| crystal | symmetry | system | method | remark | result |
|---|---|---|---|---|---|
| AlH3 adsorbed on Al/Cu-terminated θ-CuAl2(101) | - | - | detailed balance with unit sticking on rev-vdW-DF2 | this method missed its lab check on binding energies | log10 k_des (s⁻¹) at 200 °C 0.2; log10 k_des (s⁻¹) at 300 °C 3.0; log10 k_des (s⁻¹) at 400 °C 4.9 |
| polar orthorhombic (Pca21) HfO2 with Mg on 6.25% of the cation sites and compensating vacancies on 3.12% of the O sites | - | (111) film at -2% biaxial strain, one quasi-random Hf30Mg2O62 cell | r2SCAN+rVV10 | not checked against measurements | mean static dielectric constant at fixed strain 20.1; film k value (static, out-of-plane, fixed strain) 21.9; average high-frequency dielectric constant ε_∞ 4.60; static dielectric constant for E ∥ a (long axis), clamped cell 17.5; static dielectric constant along b at fixed strain 20.3; static relative permittivity ε_r along the polar c-axis at constant strain 22.5 |
| amorphous In-Ga-Zn oxide (In:Ga:Zn = 2:1:3) | - | O atom (of a hydroxyl; neighbours Zn at 1.94 Å (which has 4 O), Zn at 2.08 Å (4 O), Zn at 2.26 Å (5 O); H at 0.996 Å; 1.0 Å from the defect) at interstitial H (charge -1; as a hydroxyl; nearest metals Zn at 2.3 Å, Zn at 2.3 Å, Zn at 2.5 Å, Zn at 2.6 Å and Zn at 2.8 Å) | r2SCAN ΔSCF | a learned potential made the glass; metals trap two of the electrons, and in HSE06 such forms are almost never as stable as charge +1; includes a lasting rearrangement of the glass; without the cell's charged background, about 0.2 eV higher per unit of positive charge | oxygen 1s core-level binding energy minus its mean value in the film without defects 0.76 eV |
| gallium monophosphide | F-43m | Ga primary knock-on atom (PKA), bonded to 4 P, 144-atom cell at 0 K, kicked about 3° off [100], 53° from pointing at a bonded neighbour, on a line that passes 1.8 Å from the P atom 4.2 Å ahead, one trajectory after a recoil of 18.8 eV | r2SCAN molecular dynamics | - | excess potential energy over the defect-free crystal at t = 654.04 fs 10.86 eV |
| MoO(OH)Br2* → MoO2Br2* + H* on the Si-terminated Mo5Si3(110) surface | - | - | rev-vdW-DF2 | the barrier may be too low, as DFT didn't follow the whole path | TS O···H distance (bond cleavage) 1.44 angstrom; imaginary frequency of the transition state (magnitude, rigid slab) 1260 cm-1; net Bader charge of the adsorbate at the transition state -2.14 e; ZPE difference between transition state and initial state -0.17 eV |
| amorphous SiO2 presenting 1.4 free OH per nm² | - | ligand transfer O* + SOF2 → O-SOF* + F*, which hands F to a top Si atom (originally bonded to 4 O), 1.45 nm² cell | r2SCAN+rVV10 | one patch of a glass that a learned potential made; the site is in a strained three-membered ring; the surface is metastable, as it has a lower form | length of the F–Si bond formed in the reaction, in the product geometry 1.60 angstrom; length of the S–O bond formed in the reaction, in the product geometry 1.62 angstrom |
| SiH3N(CH3)2 adsorbed on Si-terminated CoSi2(111) precovered with 4.0 (Cp) per nm² | - | 1.49 nm² cell | optB88-vdW//rev-vdW-DF2 | the layer has a lower arrangement that the search missed; a rough estimate, and no saddle | energy for the molecule to squeeze through the adlayer, with the gas-phase molecule as zero 0.45 eV |
| 3C-carborundum | - | boron–boron defect pair (B_Si–B_Si), 3C polytype, charge -1, spin 1/2, about Cs symmetry, nucleus: Si with 4 C at 1.87 to 1.90 Å, 1.87 Å from the atom with the most spin, mean of 2 alike | DD-PBE0 on HSE06 geometries | the isotropic part lacks core polarization | isotropic hyperfine interaction with the ²⁹Si nucleus 25.5 MHz; b(²⁹Si) (A∥ = a + 2b) 0.84 MHz |
| O vacancy defect near the polar-face SiO2/4H-SiC interface, model no. 3 | - | 5.3 Å into the amorphous SiO2 from interface 1, the Si face, (0001), of 4H-SiC against SiO2, at a site bonded to 2 Si | r2SCAN | one site in one model; not converged with the cell's size; the same calculation in HSE06 missed its lab check | U_eff = E(q+1) + E(q−1) − 2E(q) at q = +1 -2.11 eV |
| molybdenum monophosphide | P-6m2 | diffusion of interstitial oxygen, in the fastest direction, nearly isotropic, under 1 bar each of H2O and H2, as if the solution stayed dilute and no compound formed | PBEsol + harmonic transition-state theory on rescaled r2SCAN geometries and vibrations | not checked against measurements | log10 P (permeability in atoms/m/s, T = 100 °C) -47.0; log10 P (permeability in atoms/m/s, T = 400 °C) -16.7; log10 P (permeability in atoms/m/s, T = 800 °C) -2.6 |
| the reaction N2O* → N2* + O* on Mo(110) precovered with 2.7 CH2CHCH2 per nm² | - | 1.12 nm² cell | harmonic transition-state theory on RPBE//rev-vdW-DF2 | an adsorbed state may be short-lived; it may split as it lands | 200 °C forward rate constant, log10(k/s⁻¹) 12.8; 300 °C forward rate constant, log10(k/s⁻¹) 12.8; 400 °C forward rate constant, log10(k/s⁻¹) 12.8 |
| hydroxylated α-Al2O3(0001), with 15.3 bridging OH per nm² | - | reaction O-H* + SiHMe(OEt)2 → O-SiHMe(OEt)* + EtOH (first ligand exchange), 1.37 nm² cell | r2SCAN+rVV10 | charges from the smooth valence density | QTAIM charge on the reacting Si atom at the transition state 3.03 e |
| AlCTi2 | P6_3/mmc | diffusion of interstitial platinum | PBEsol on r2SCAN geometries | not checked against measurements | activation energy for migration within the (001) plane 0.43 eV; upper limit on the migration energy for diffusion in all three dimensions 8.97 eV; solution energy at the highest saddle point, relative to bulk Pt -0.24 eV |
| magnesium monoxide | Fm-3m | boron–fluorine defect pair (B_Mg–F_O), charge -1, C1 but nearly Cs symmetry | RPBE at r2SCAN's lattice | - | d(B–O) at the defect 1.439 angstrom; interatomic distance d_F–Mg from the defect F, averaged over 2 adjacent Mg atoms 1.913 angstrom |
| aqueous-phase reaction of HF with the cyclic silicon nitride cluster SiF2NH(SiH2NH) that breaks the Si–N bond of SiF2-NH | - | 3 further explicit waters, etchant at 1 mol/L, associative path | PBE0-D3(BJ)/SMD//B3LYP-D4 | this method missed its lab check; in ωB97M-V/SMD it lies below a neighboring minimum, so is no barrier from that side | TS2 free energy vs. free reactants (2 H transfers, 25 °C) 10.8 kJ/mol; ΔG(TS3, Si–N cleavage) vs. separated reactants at 25 °C -68.6 kJ/mol |
| β-Si3N4 (0001) with surface densities of 6.0 nm⁻² for NH2 and 6.0 nm⁻² for NH | - | Cl atom (in Cl5H5HfN3Si2; bonded to Si; Cl-Si 2.35 Å) of the adsorbed product of the step Hf-N-H* + Si2Cl6 → Hf-N-Si(SiCl3)Cl2* + HCl (earlier: HfCl4 binds at N-H and loses Cl as HCl, then NH3 replaces the grafted group's Cl with NH2, releasing HCl (three times); SiCl3 = trichlorosilyl), coverage 0.67 per nm² | r2SCAN on r2SCAN+rVV10 geometries | the product may have lower forms | Bader charge on Cl in the ground state -0.76 e; Bader charge on Cl in the core-hole state, including the charge of the hole -0.01 e; screening electrons gained by the adsorbate with the core hole (Bader count, which overstates charge transfer) 0.11 |